* amorphous indium zinc oxide with an atomic In:Zn ratio of 1:5, Zn atom (bonded to 4 O at 1.96 to 2.06 Å), no defects, quench #3: HSE06 on r2SCAN geometries (remark: such values missed their lab check; a learned potential made the glass) quadrupole coupling C_Q of ⁶⁷Zn -11.6 MHz
* amorphous gallium zinc oxide with an atomic Ga:Zn ratio of 1:5, Zn atom (bonded to 4 O; 3.41 Å from the defect) at an O vacancy (charge +2; the missing O was bonded to 1 Ga and 3 Zn; nearest metals Zn at 2.3 Å, Zn at 2.4 Å, Zn at 2.5 Å, Ga at 3.1 Å and Zn at 3.4 Å): HSE06 on r2SCAN geometries (remark: such values missed their lab check; a learned potential made the glass; includes a lasting rearrangement of the glass) quadrupole coupling C_Q of ⁶⁷Zn 19.0 MHz
* non-crystalline In–Ga–Zn oxide with [In]:[Ga]:[Zn] = 1:3:6, Zn atom (bonded to 4 O and 1 H; to 4 O without the defect; 1.75 Å from the defect) at an O vacancy with one H 4.2 Å away (charge -1; as H on metal; the missing O was bonded to 1 Ga and 3 Zn; the metals nearest to the vacant site are Zn at 1.4 Å, Zn at 1.4 Å, Zn at 1.6 Å, Zn at 3.4 Å and Zn at 3.4 Å): r2SCAN (remark: such values missed their lab check; a learned potential made the glass; metals trap two of the electrons, and in HSE06 such forms are almost never as stable as charge +1) quadrupole coupling C_Q of ⁶⁷Zn 9.2 MHz, field-gradient asymmetry η 0.64
* amorphous gallium zinc oxide with an atomic Ga:Zn ratio of 1:2, Zn atom (bonded to 4 O at 1.91 to 2.03 Å), no defects, quench #6: r2SCAN (remark: such values missed their lab check; a learned potential made the glass; the sign means little, as η is near 1) quadrupole coupling C_Q of ⁶⁷Zn -16.5 MHz, field-gradient asymmetry η 0.99